Relaxed structures from a DFT study of the reaction Si-O + H2S → Si-SH + H-O of one molecule with one Si-O bond in amorphous SiOCN with 11% H (modelled as Si40O40N18C10H14)

They can include metastable forms, forms that only their symmetry keeps from distorting, and reference structures, such as a clean host or a free molecule. Many lattices were held, and may come from another functional. Learned potentials proposed many of the starting structures, and made any amorphous part.

A cell of the film with the gas or its products, at a minimum along the reaction's path (10 C, 16 H, 18 N, 40 O, 1 S and 40 Si atoms), relaxed in r2SCAN+rVV10:
125
Lattice="11.2097 -0.1051 0.1623 -0.1026 11.5566 -0.0833 0.1609 -0.0828 11.475" pbc="T T T"
H 6.263 1.801 0.196
Si 4.411 4.33 0.165
Si 5.139 7.036 0.191
C 6.147 0.72 0.376
O 11.199 1.127 0.522
O 10.266 9.02 0.458
Si 3.443 9.249 0.503
Si 0.531 9.803 0.455
Si 8.213 7.178 0.615
N 1.833 8.701 0.656
C 6.678 6.136 0.754
Si 7.911 0.299 0.965
Si 4.341 0.56 0.961
H 0.313 3.688 1.056
O 4.498 8.175 1.136
O 8.801 1.647 1.326
O 3.857 10.601 1.331
H 1.7 8.236 1.559
Si 10.389 1.648 1.8
N 0.038 3.215 1.913
N 4.832 4.228 1.91
O 0.479 10.394 2
O 8.845 7.17 2.077
O 4.058 1.668 2.182
O 7.761 10.902 2.214
Si 6.139 5.325 2.304
N 7.608 4.61 2.859
Si 4.48 2.997 3.117
Si 8.745 5.916 3.092
N 10.474 0.706 3.219
O 10.154 5.21 3.188
Si 11.177 4.008 3.491
O 5.782 6.449 3.469
Si 10.863 10.673 3.498
O 6.86 8.877 3.594
H 4.334 9.274 3.553
Si 7.889 10.136 3.633
O 5.933 2.765 3.854
H 3.542 7.558 3.942
H 0.702 7.899 3.879
N 9.531 9.593 3.895
O 8.384 2.042 3.959
Si 7.432 3.35 4.021
O 1.136 5.034 3.959
S 3.185 8.846 4.102
Si 6.684 7.47 4.395
Si 9.844 1.602 4.508
H 2.36 2.983 4.543
C 8.421 6.829 4.598
O 10.745 2.946 4.652
C 3.398 3.28 4.747
O 0.548 10.9 4.746
C 0.24 7.677 4.851
O 7.404 11.012 4.943
Si 9.661 8.191 4.957
H 3.802 2.421 5.316
Si 0.587 5.893 5.288
N 7.873 4.025 5.525
H 0.751 8.34 5.565
Si 8.693 5.522 5.807
O 5.912 7.761 5.783
N 9.781 0.605 5.891
O 4.103 5.95 6.024
Si 3.176 4.611 6.199
N 10.353 5.217 6.212
Si 8.189 0.174 6.324
O 1.735 5.415 6.335
Si 11.275 -0.13 6.395
O 9.146 8.639 6.451
O 7.387 1.556 6.666
Si 4.84 7.161 6.838
O 0.811 1.272 6.852
Si 7.762 3.116 6.973
O 7.938 6.095 7.09
O 0.036 10.413 7.335
O 4.13 8.408 7.595
O 8.238 10.791 7.553
H 3.245 11.3 7.604
O 3.328 3.824 7.658
Si 10.495 4.456 7.747
H 1.577 7.629 7.816
N 9.186 3.356 7.927
Si 8.611 9.224 7.858
O 0.554 3.629 7.995
N 6.559 3.854 7.953
O 5.492 6.32 8.044
Si 6.877 5.532 8.155
Si 0.605 2.03 8.295
O 7.174 8.703 8.461
N 3.15 10.845 8.505
C 1.632 8.292 8.686
O 10.548 5.69 8.838
Si 3.27 9.162 8.771
Si 0.284 9.544 8.752
O 4.762 2.089 9.023
Si 3.309 2.89 9.026
N 2.066 1.692 9.089
C 9.79 8.676 9.212
Si 6.155 2.858 9.288
N 10.413 1.514 9.479
O 7.504 1.905 9.454
Si 9.012 2.588 9.489
C 7.747 6.16 9.593
Si 9.535 6.704 9.587
H 1.487 7.663 9.578
Si 7.031 7.837 9.82
Si 2.489 0.19 9.857
O 5.505 7.686 10.242
C 0.763 10.732 10.223
O 3.708 9.355 10.362
Si 10.677 0.313 10.715
N 5.997 3.878 10.664
H 6.274 0.211 10.833
C 3.091 3.58 10.776
N 8.805 3.752 10.779
H 2.394 4.428 10.784
Si 7.415 4.856 10.885
Si 9.26 9.399 10.868
H 9.658 4.232 11.068
N 9.054 11.095 11.091
O 3.441 0.637 11.154
O 9.681 6.487 11.229
N 7.855 8.505 11.245
H 2.594 2.742 11.266
O 4.178 5.826 11.472

A cell of the film with the gas or its products, at a minimum along the reaction's path (10 C, 16 H, 18 N, 40 O, 1 S and 40 Si atoms), relaxed in r2SCAN+rVV10:
125
Lattice="11.2097 -0.1051 0.1623 -0.1026 11.5566 -0.0833 0.1609 -0.0828 11.475" pbc="T T T"
H 6.247 1.756 0.174
Si 4.414 4.301 0.151
Si 5.14 7.01 0.186
C 6.138 0.675 0.36
Si 0.531 9.776 0.443
O 11.195 1.099 0.508
O 10.263 9 0.453
Si 3.44 9.216 0.491
Si 8.215 7.15 0.602
N 1.827 8.662 0.622
C 6.68 6.107 0.741
Si 7.908 0.268 0.946
Si 4.333 0.524 0.951
H 0.29 3.666 1.038
O 4.488 8.145 1.133
O 8.792 1.619 1.307
O 3.816 10.573 1.334
H 1.665 8.09 1.453
Si 10.38 1.623 1.782
N 0.024 3.19 1.897
N 4.836 4.19 1.894
O 0.498 10.361 1.994
O 8.847 7.144 2.063
O 4.057 1.63 2.177
O 7.764 10.876 2.198
Si 6.139 5.293 2.291
N 7.611 4.58 2.844
Si 4.481 2.965 3.108
Si 8.742 5.891 3.079
N 10.471 0.677 3.198
O 10.154 5.188 3.176
Si 11.172 3.982 3.477
O 5.784 6.414 3.453
Si 10.858 10.646 3.478
O 6.859 8.852 3.575
Si 7.89 10.104 3.614
O 5.935 2.737 3.842
H 3.348 10.872 3.789
O 8.383 2.011 3.945
O 1.137 5.003 3.939
H 0.755 7.89 3.872
N 9.532 9.564 3.874
Si 7.435 3.322 4.007
Si 6.671 7.447 4.372
Si 9.844 1.573 4.492
H 2.359 2.957 4.524
O 10.743 2.918 4.637
C 8.418 6.808 4.584
C 3.399 3.245 4.734
O 0.544 10.871 4.726
C 0.267 7.661 4.831
Si 9.674 8.163 4.937
H 4.885 10.344 4.872
O 7.401 10.977 4.93
S 3.548 10.359 5.014
H 3.791 2.377 5.298
Si 0.598 5.869 5.267
N 7.88 3.999 5.51
H 0.771 8.313 5.562
Si 8.697 5.499 5.79
O 5.884 7.75 5.753
N 9.784 0.571 5.872
O 4.103 5.921 6.018
Si 3.179 4.577 6.182
N 10.359 5.2 6.194
Si 8.193 0.145 6.309
O 1.737 5.379 6.317
Si 11.179 11.399 6.297
O 9.164 8.611 6.436
O 7.395 1.528 6.651
O 0.808 1.249 6.835
Si 4.841 7.129 6.826
Si 7.767 3.09 6.957
O 7.939 6.07 7.073
O 0.047 10.387 7.321
O 8.241 10.759 7.536
O 3.331 3.795 7.644
O 4.132 8.383 7.579
H 3.219 11.257 7.577
Si 10.501 4.433 7.728
H 1.589 7.604 7.805
Si 8.62 9.192 7.842
N 9.19 3.333 7.911
N 6.562 3.827 7.938
O 0.557 3.604 7.981
O 5.501 6.3 8.032
Si 6.883 5.504 8.142
Si 0.608 2.005 8.279
O 7.181 8.671 8.445
N 3.157 10.822 8.493
C 1.64 8.265 8.676
Si 0.291 9.517 8.739
O 10.552 5.665 8.822
Si 3.276 9.14 8.762
O 4.766 2.061 9.009
Si 3.313 2.86 9.01
N 2.066 1.665 9.075
C 9.797 8.649 9.199
Si 6.158 2.83 9.273
O 7.508 1.879 9.44
N 10.415 1.488 9.463
Si 9.016 2.564 9.473
C 7.751 6.133 9.58
Si 9.54 6.677 9.574
H 1.494 7.637 9.567
Si 2.492 0.163 9.842
Si 7.032 7.808 9.805
O 5.508 7.661 10.236
C 0.765 10.706 10.212
O 3.721 9.336 10.354
N 6 3.85 10.649
Si 10.677 0.287 10.698
H 6.262 0.162 10.819
C 3.094 3.553 10.758
N 8.809 3.727 10.765
H 2.398 4.402 10.763
Si 7.417 4.828 10.872
Si 9.262 9.372 10.854
O 3.44 0.611 11.142
H 9.662 4.208 11.052
N 9.053 11.068 11.073
O 9.686 6.462 11.216
N 7.858 8.477 11.23
H 2.594 2.717 11.25
O 4.182 5.798 11.463

A cell of the film with the gas or its products, at a minimum along the reaction's path (10 C, 16 H, 18 N, 40 O, 1 S and 40 Si atoms), relaxed in r2SCAN+rVV10:
125
Lattice="11.2097 -0.1051 0.1623 -0.1026 11.5566 -0.0833 0.1609 -0.0828 11.475" pbc="T T T"
O 3.963 5.964 0.018
H 6.219 1.763 0.12
Si 4.365 4.384 0.167
Si 5.094 7.084 0.191
C 6.124 0.683 0.327
Si 0.508 9.826 0.441
O 11.177 1.117 0.489
O 10.246 9.034 0.45
Si 8.153 7.218 0.592
N 1.819 8.721 0.603
Si 3.428 9.303 0.557
C 6.626 6.18 0.744
Si 7.897 0.31 0.925
Si 4.324 0.555 0.943
H 0.347 3.652 0.984
O 4.477 8.215 1.163
O 8.786 1.666 1.272
H 1.633 8.076 1.373
O 3.787 10.643 1.413
Si 10.373 1.659 1.759
N 0.057 3.205 1.85
N 4.791 4.269 1.924
O 8.801 7.211 2.043
O 0.49 10.423 1.985
O 4.096 1.679 2.124
O 7.786 10.936 2.185
Si 6.116 5.359 2.308
N 7.592 4.637 2.837
O 10.167 5.238 3.002
Si 8.753 5.934 3.036
Si 4.442 2.973 3.084
N 10.448 0.732 3.188
Si 11.158 4.038 3.398
O 5.798 6.464 3.537
O 6.916 8.888 3.494
Si 10.872 10.714 3.483
Si 7.918 10.161 3.598
O 8.326 2.05 3.921
O 5.877 2.842 3.881
O 1.117 5.048 3.875
H 0.809 7.954 3.921
N 9.56 9.618 3.879
Si 7.402 3.382 4.008
H 2.186 2.726 4.222
Si 6.766 7.532 4.371
Si 9.803 1.641 4.463
C 3.193 2.984 4.568
O 10.674 3.008 4.567
C 8.478 6.836 4.555
O 0.564 10.962 4.728
H 4.654 5.487 4.849
C 0.278 7.682 4.845
Si 9.706 8.201 4.926
O 7.416 11.025 4.914
H 3.55 2.05 5.047
H 3.564 9.094 5.245
Si 0.661 5.878 5.252
S 3.336 7.778 5.434
N 7.889 4.046 5.501
H 0.735 8.312 5.62
O 4.54 5.103 5.734
Si 8.721 5.54 5.781
O 6.199 7.994 5.818
N 9.777 0.657 5.859
Si 3.167 4.258 6.024
N 10.397 5.24 6.192
O 1.908 5.34 6.177
Si 8.189 0.211 6.294
Si 11.276 -0.075 6.38
O 9.191 8.641 6.428
O 7.37 1.587 6.648
Si 4.956 7.735 6.829
O 0.787 1.33 6.862
Si 7.71 3.164 6.957
O 7.92 6.108 7.043
O 0.032 10.454 7.313
O 8.26 10.812 7.51
O 3.266 3.636 7.553
Si 10.453 4.488 7.734
H 1.833 7.842 7.694
O 5.362 6.471 7.769
O 4.58 8.937 7.849
Si 8.651 9.248 7.824
N 9.134 3.402 7.912
N 6.479 3.921 7.918
H 3.719 0.012 7.963
O 0.515 3.682 7.993
Si 6.736 5.631 8.033
Si 0.548 2.084 8.302
O 7.211 8.742 8.445
N 3.07 11.026 8.537
C 1.805 8.416 8.627
Si 0.339 9.571 8.717
O 10.489 5.724 8.815
Si 3.387 9.394 8.857
O 4.716 2.103 9.044
Si 3.255 2.893 9.021
N 1.96 1.772 9.171
C 9.825 8.689 9.183
Si 6.092 2.922 9.264
O 7.44 1.967 9.42
H 1.672 7.692 9.446
N 10.348 1.555 9.466
Si 8.953 2.638 9.474
C 7.632 6.206 9.518
Si 9.457 6.733 9.536
Si 6.984 7.89 9.799
Si 2.4 0.28 9.914
O 5.454 7.718 10.226
C 0.732 10.754 10.209
O 3.777 9.525 10.45
N 5.934 3.932 10.646
Si 10.632 0.333 10.678
H 2.358 4.496 10.741
H 6.26 0.153 10.793
C 3.053 3.647 10.753
N 8.738 3.806 10.756
Si 7.351 4.914 10.839
Si 9.26 9.411 10.833
N 9.028 11.103 11.049
H 9.589 4.267 11.078
O 3.377 0.693 11.198
H 2.544 2.82 11.248
O 9.58 6.498 11.178
N 7.829 8.546 11.207

A cell of the film after the reaction (10 C, 16 H, 18 N, 40 O, 1 S and 40 Si atoms), relaxed in r2SCAN+rVV10:
125
Lattice="11.2097 -0.1051 0.1623 -0.1026 11.5566 -0.0833 0.1609 -0.0828 11.475" pbc="T T T"
H 6.215 1.77 0.123
Si 4.355 4.388 0.176
Si 5.08 7.084 0.188
C 6.127 0.691 0.335
O 11.178 1.116 0.498
O 10.227 9.043 0.475
Si 0.494 9.827 0.459
Si 8.135 7.23 0.603
N 1.802 8.72 0.622
Si 3.411 9.303 0.565
C 6.612 6.185 0.747
Si 7.898 0.327 0.94
Si 4.327 0.556 0.953
H 0.381 3.641 0.984
O 4.46 8.209 1.163
O 8.793 1.682 1.28
H 1.62 8.084 1.401
O 3.792 10.64 1.414
Si 10.381 1.668 1.768
N 0.081 3.205 1.852
N 4.778 4.282 1.931
O 0.488 10.437 1.998
O 4.101 1.688 2.121
O 8.775 7.224 2.056
O 7.797 10.958 2.201
Si 6.094 5.382 2.325
N 7.568 4.654 2.854
O 10.148 5.228 2.961
Si 8.743 5.94 3.039
Si 4.428 2.984 3.093
N 10.447 0.746 3.202
Si 11.157 4.055 3.386
O 5.808 6.53 3.503
O 6.937 8.912 3.508
Si 10.879 10.731 3.5
Si 7.931 10.183 3.613
O 8.322 2.071 3.932
O 5.864 2.843 3.892
O 1.105 5.086 3.855
N 9.572 9.632 3.897
Si 7.384 3.395 4.016
H 0.842 7.998 3.98
H 2.143 2.702 4.152
Si 6.786 7.546 4.365
Si 9.801 1.663 4.471
C 3.137 2.951 4.537
H 3.884 7.042 4.527
O 10.671 3.033 4.561
C 8.495 6.841 4.561
O 0.564 10.986 4.746
C 0.29 7.693 4.88
Si 9.714 8.212 4.939
O 7.427 11.048 4.925
H 3.481 2 4.992
Si 0.676 5.88 5.258
S 3.361 7.891 5.43
N 7.883 4.064 5.511
H 0.719 8.313 5.679
O 4.579 4.883 5.796
Si 8.739 5.548 5.785
O 6.23 7.974 5.821
N 9.779 0.687 5.875
Si 3.126 4.173 6.031
N 10.412 5.24 6.201
O 1.915 5.295 6.162
Si 8.193 0.229 6.307
Si 11.274 -0.055 6.395
O 9.19 8.654 6.439
H 5.217 4.561 6.461
O 7.37 1.604 6.662
Si 4.96 7.741 6.799
O 0.788 1.348 6.883
Si 7.72 3.177 6.965
O 7.97 6.118 7.069
O 0.027 10.474 7.331
O 8.262 10.826 7.522
O 3.178 3.54 7.564
O 5.39 6.466 7.732
H 1.807 7.847 7.672
Si 10.454 4.506 7.753
O 4.548 8.904 7.846
Si 8.645 9.26 7.833
H 3.539 -0.01 7.862
N 9.124 3.43 7.935
N 6.452 3.951 7.89
O 0.498 3.688 8.038
Si 6.774 5.667 8.051
Si 0.537 2.088 8.328
O 7.203 8.755 8.453
C 1.787 8.413 8.612
N 3.074 11.021 8.562
Si 0.329 9.577 8.729
O 10.489 5.748 8.828
Si 3.372 9.386 8.855
O 4.709 2.11 9.05
Si 3.227 2.858 9.051
N 1.931 1.747 9.214
C 9.815 8.701 9.199
Si 6.072 2.944 9.259
O 7.425 2.001 9.409
H 1.657 7.673 9.416
N 10.33 1.559 9.48
Si 8.945 2.653 9.49
C 7.636 6.224 9.54
Si 9.459 6.752 9.556
Si 6.976 7.909 9.81
Si 2.391 0.26 9.94
O 5.444 7.723 10.223
C 0.72 10.744 10.229
O 3.742 9.517 10.453
N 5.922 3.95 10.639
Si 10.625 0.336 10.691
H 6.268 0.155 10.803
C 3.044 3.631 10.775
N 8.726 3.815 10.775
H 2.343 4.476 10.759
Si 7.34 4.924 10.855
Si 9.249 9.422 10.851
H 9.575 4.261 11.121
N 9.021 11.113 11.062
O 3.376 0.686 11.209
O 9.573 6.514 11.196
N 7.815 8.56 11.218
H 2.544 2.806 11.284
O 4.109 5.882 11.482

A cell of the film with the gas or its products, at a minimum along the reaction's path (10 C, 16 H, 18 N, 40 O, 1 S and 40 Si atoms), relaxed in r2SCAN+rVV10:
125
Lattice="11.2097 -0.1051 0.1623 -0.1026 11.5566 -0.0833 0.1609 -0.0828 11.475" pbc="T T T"
H 6.249 1.781 0.187
Si 4.403 4.318 0.165
Si 5.128 7.025 0.196
C 6.136 0.7 0.371
O 11.189 1.114 0.526
O 10.254 9.016 0.466
Si 3.432 9.231 0.496
Si 0.521 9.794 0.462
Si 8.202 7.168 0.616
N 1.82 8.685 0.645
C 6.668 6.125 0.753
Si 7.901 0.288 0.963
Si 4.329 0.547 0.956
H 0.285 3.682 1.055
O 4.477 8.16 1.143
O 8.789 1.636 1.325
O 3.83 10.588 1.318
H 1.67 8.142 1.498
Si 10.377 1.638 1.802
N 0.019 3.207 1.914
N 4.824 4.214 1.908
O 0.482 10.379 2.01
O 8.835 7.161 2.077
O 4.049 1.661 2.168
O 7.756 10.892 2.211
Si 6.128 5.313 2.304
N 7.6 4.6 2.858
Si 4.47 2.981 3.115
Si 8.732 5.908 3.093
N 10.465 0.695 3.221
O 10.143 5.204 3.19
Si 11.164 4 3.492
O 5.776 6.436 3.464
Si 10.856 10.664 3.502
O 6.856 8.869 3.586
Si 7.888 10.125 3.63
O 5.924 2.756 3.852
H 0.769 7.934 3.92
N 9.527 9.581 3.891
H 4.791 9.935 3.867
O 8.375 2.033 3.957
Si 7.423 3.341 4.02
O 1.126 5.025 3.954
S 3.569 10.21 4.348
Si 6.666 7.463 4.385
Si 9.834 1.594 4.51
H 2.348 2.963 4.53
C 8.411 6.826 4.599
O 10.734 2.938 4.654
C 3.386 3.257 4.741
O 0.524 10.885 4.759
C 0.259 7.682 4.861
O 7.398 10.998 4.94
Si 9.665 8.182 4.954
H 3.784 2.389 5.301
Si 0.588 5.888 5.283
N 7.868 4.018 5.523
H 0.742 8.323 5.616
H 3.931 9.831 5.587
Si 8.686 5.517 5.805
O 5.868 7.769 5.76
N 9.766 0.6 5.895
O 4.098 5.925 6.023
Si 3.167 4.587 6.19
N 10.348 5.219 6.21
Si 8.175 0.166 6.322
O 1.729 5.395 6.331
Si 11.257 -0.135 6.402
O 9.149 8.63 6.452
O 7.375 1.548 6.666
Si 4.827 7.138 6.829
O 0.795 1.268 6.852
Si 7.754 3.109 6.97
O 7.924 6.09 7.085
O 0.024 10.41 7.346
O 8.224 10.779 7.55
O 4.098 8.396 7.563
H 3.239 11.297 7.602
O 3.32 3.807 7.654
Si 10.489 4.452 7.744
H 1.554 7.606 7.828
N 9.178 3.351 7.924
Si 8.604 9.213 7.856
O 0.545 3.623 7.999
N 6.549 3.848 7.951
O 5.487 6.323 8.044
Si 6.87 5.524 8.155
Si 0.596 2.025 8.296
O 7.165 8.691 8.459
N 3.134 10.83 8.496
C 1.616 8.278 8.691
O 10.539 5.684 8.838
Si 3.253 9.146 8.766
Si 0.272 9.536 8.758
O 4.756 2.076 9.02
Si 3.303 2.876 9.023
N 2.057 1.68 9.085
C 9.78 8.667 9.214
Si 6.147 2.849 9.285
N 10.405 1.508 9.481
O 7.497 1.897 9.451
Si 9.005 2.582 9.488
C 7.738 6.152 9.593
Si 9.526 6.696 9.589
H 1.472 7.658 9.589
Si 7.022 7.828 9.821
Si 2.479 0.178 9.853
O 5.496 7.679 10.248
C 0.755 10.722 10.227
O 3.7 9.339 10.353
Si 10.668 0.305 10.716
N 5.988 3.867 10.662
H 6.265 0.187 10.83
C 3.083 3.567 10.771
N 8.797 3.745 10.779
H 2.387 4.416 10.776
Si 7.405 4.846 10.885
Si 9.25 9.39 10.87
O 3.436 0.627 11.143
H 9.649 4.224 11.069
N 9.045 11.086 11.089
O 9.672 6.479 11.23
N 7.845 8.496 11.246
H 2.585 2.731 11.263
O 4.171 5.814 11.468

A cell of the film with the gas or its products, at a minimum along the reaction's path (10 C, 16 H, 18 N, 40 O, 1 S and 40 Si atoms), relaxed in r2SCAN+rVV10:
125
Lattice="11.2097 -0.1051 0.1623 -0.1026 11.5566 -0.0833 0.1609 -0.0828 11.475" pbc="T T T"
H 6.229 1.752 0.183
Si 4.405 4.301 0.162
Si 5.127 7.01 0.193
C 6.124 0.671 0.374
O 11.182 1.105 0.516
O 10.249 9.005 0.465
Si 3.425 9.214 0.494
Si 0.518 9.778 0.451
Si 8.203 7.154 0.611
N 1.811 8.658 0.62
C 6.67 6.111 0.75
Si 7.895 0.272 0.957
Si 4.314 0.522 0.965
H 0.277 3.672 1.045
O 4.47 8.142 1.141
O 8.781 1.622 1.319
O 3.793 10.568 1.334
H 1.643 8.063 1.432
Si 10.369 1.627 1.791
N 0.009 3.197 1.904
N 4.827 4.199 1.904
O 0.491 10.359 2.004
O 8.836 7.147 2.072
O 4.036 1.654 2.16
O 7.762 10.88 2.209
Si 6.13 5.296 2.299
N 7.602 4.584 2.853
Si 4.47 2.965 3.112
Si 8.731 5.895 3.089
N 10.468 0.682 3.208
O 10.144 5.196 3.193
Si 11.163 3.987 3.485
O 5.776 6.42 3.46
Si 10.854 10.65 3.488
O 6.852 8.859 3.585
Si 7.883 10.111 3.625
O 5.926 2.736 3.844
O 1.127 5.01 3.948
H 0.752 7.908 3.899
N 9.527 9.569 3.886
O 8.379 2.015 3.957
Si 7.424 3.323 4.014
Si 6.663 7.453 4.379
H 3.131 10.224 4.45
Si 9.841 1.577 4.502
H 2.355 2.953 4.541
O 10.739 2.923 4.647
C 8.407 6.813 4.594
C 3.392 3.259 4.742
O 0.549 10.871 4.734
C 0.258 7.666 4.852
Si 9.661 8.169 4.948
O 7.405 10.979 4.946
S 3.934 11.123 5.036
H 4.956 10.261 5.161
H 3.798 2.403 5.31
Si 0.586 5.87 5.277
N 7.867 4.002 5.518
H 0.743 8.309 5.602
O 5.855 7.77 5.748
Si 8.684 5.501 5.798
N 9.784 0.574 5.882
O 4.09 5.928 6.023
Si 3.168 4.584 6.19
N 10.346 5.203 6.203
Si 8.195 0.149 6.322
O 1.725 5.385 6.328
Si 11.177 11.4 6.306
O 9.15 8.615 6.447
O 7.39 1.53 6.66
O 0.806 1.249 6.843
Si 4.827 7.134 6.832
Si 7.756 3.094 6.965
O 7.926 6.076 7.079
O 0.038 10.385 7.328
O 4.102 8.382 7.573
O 8.239 10.765 7.551
H 3.225 11.241 7.579
O 3.321 3.801 7.652
Si 10.49 4.436 7.738
H 1.564 7.591 7.829
N 9.179 3.338 7.919
N 6.551 3.831 7.946
Si 8.61 9.197 7.854
O 0.545 3.606 7.986
O 5.494 6.309 8.035
Si 6.873 5.507 8.15
Si 0.6 2.007 8.286
O 7.169 8.676 8.454
N 3.134 10.817 8.5
C 1.622 8.262 8.693
O 10.542 5.668 8.832
Si 3.257 9.138 8.768
Si 0.279 9.52 8.751
O 4.757 2.063 9.014
Si 3.304 2.863 9.017
N 2.056 1.669 9.083
C 9.785 8.652 9.209
Si 6.147 2.833 9.282
O 7.498 1.881 9.448
N 10.405 1.49 9.469
Si 9.006 2.566 9.482
C 7.741 6.136 9.588
Si 9.529 6.681 9.584
H 1.476 7.642 9.59
Si 2.481 0.165 9.848
Si 7.022 7.811 9.815
O 5.498 7.661 10.244
C 0.752 10.709 10.221
O 3.711 9.327 10.356
Si 10.665 0.291 10.707
N 5.99 3.852 10.657
H 6.248 0.154 10.834
C 3.086 3.551 10.768
N 8.8 3.73 10.773
H 2.388 4.399 10.774
Si 7.407 4.831 10.881
Si 9.249 9.378 10.864
O 3.431 0.609 11.145
H 9.652 4.211 11.059
N 9.04 11.073 11.081
O 9.675 6.466 11.225
N 7.846 8.481 11.239
H 2.589 2.713 11.258
O 4.171 5.797 11.467

A cell of the film with the gas or its products, at a minimum along the reaction's path (10 C, 16 H, 18 N, 40 O, 1 S and 40 Si atoms), relaxed in r2SCAN+rVV10:
125
Lattice="11.2097 -0.1051 0.1623 -0.1026 11.5566 -0.0833 0.1609 -0.0828 11.475" pbc="T T T"
O 3.973 5.972 0.02
Si 4.376 4.388 0.144
H 6.209 1.801 0.159
Si 5.104 7.092 0.192
C 6.114 0.721 0.364
O 10.247 9.036 0.439
Si 0.507 9.833 0.44
O 11.178 1.137 0.48
Si 8.165 7.214 0.57
N 1.822 8.732 0.616
Si 3.431 9.32 0.586
C 6.647 6.167 0.696
Si 7.895 0.331 0.946
Si 4.31 0.58 0.99
H 0.411 3.63 0.99
O 4.488 8.225 1.165
O 8.801 1.679 1.289
H 1.625 8.081 1.378
O 3.79 10.657 1.445
Si 10.394 1.669 1.766
N 0.117 3.192 1.86
N 4.823 4.247 1.882
O 8.794 7.22 2.026
O 0.479 10.428 1.982
O 4.067 1.692 2.18
Si 6.152 5.33 2.245
O 7.78 10.94 2.195
N 7.628 4.623 2.805
O 10.213 5.245 2.905
Si 8.791 5.922 2.999
Si 4.457 3.012 3.094
N 10.462 0.741 3.194
Si 11.183 4.055 3.385
O 5.83 6.492 3.366
Si 10.873 10.719 3.486
O 6.912 8.907 3.563
Si 7.915 10.175 3.614
O 8.334 2.046 3.927
O 5.897 2.854 3.869
O 1.115 5.079 3.896
N 9.557 9.628 3.882
Si 7.421 3.385 3.989
H 0.794 8.003 3.952
H 2.243 2.848 4.31
Si 6.786 7.463 4.277
Si 9.816 1.655 4.464
C 8.511 6.817 4.517
H 3.059 7.373 4.547
O 10.669 3.036 4.553
C 3.264 3.1 4.619
O 0.564 10.963 4.728
C 0.261 7.708 4.867
Si 9.69 8.208 4.921
O 7.423 11.048 4.922
H 3.614 2.173 5.113
Si 0.637 5.906 5.266
N 7.889 4.053 5.484
S 3.302 8.208 5.575
O 4.407 5.418 5.74
O 6.107 7.581 5.722
H 0.71 8.327 5.655
Si 8.714 5.545 5.766
N 9.79 0.675 5.865
Si 3.18 4.387 6.055
N 10.383 5.246 6.184
O 1.861 5.392 6.219
Si 8.199 0.232 6.293
Si 11.284 -0.071 6.377
Si 4.785 6.895 6.36
O 9.123 8.644 6.411
O 7.373 1.597 6.643
O 0.808 1.324 6.865
Si 7.72 3.172 6.941
O 7.924 6.1 7.04
O 0.039 10.453 7.308
O 8.258 10.831 7.513
O 3.271 3.706 7.567
Si 10.454 4.493 7.723
H 3.387 -0.026 7.805
O 5.336 6.412 7.833
H 1.839 7.816 7.751
Si 8.634 9.265 7.818
N 9.141 3.401 7.899
N 6.492 3.915 7.9
O 4.53 8.898 7.869
O 0.513 3.682 7.982
Si 6.749 5.625 8.043
H 5.467 9.142 7.986
Si 0.551 2.087 8.3
O 7.167 8.793 8.453
N 3.111 11.057 8.597
C 1.803 8.426 8.659
Si 0.336 9.584 8.722
O 10.497 5.736 8.798
Si 3.375 9.417 8.895
O 4.709 2.118 9.028
Si 3.256 2.919 9.013
N 1.965 1.787 9.168
Si 6.093 2.919 9.243
C 9.81 8.705 9.172
O 7.441 1.963 9.412
N 10.347 1.552 9.455
Si 8.953 2.635 9.458
C 7.65 6.224 9.501
Si 9.469 6.745 9.521
H 1.668 7.734 9.506
Si 6.984 7.891 9.8
Si 2.402 0.309 9.945
O 5.455 7.74 10.23
C 0.725 10.768 10.219
O 3.767 9.571 10.483
N 5.938 3.945 10.61
Si 10.625 0.342 10.681
C 3.055 3.666 10.742
N 8.742 3.81 10.733
H 2.368 4.522 10.732
H 6.239 0.196 10.829
Si 7.358 4.918 10.806
Si 9.255 9.424 10.835
H 9.594 4.267 11.058
N 9.02 11.116 11.061
O 3.359 0.72 11.242
H 2.543 2.844 11.244
O 9.601 6.508 11.16
N 7.832 8.548 11.201
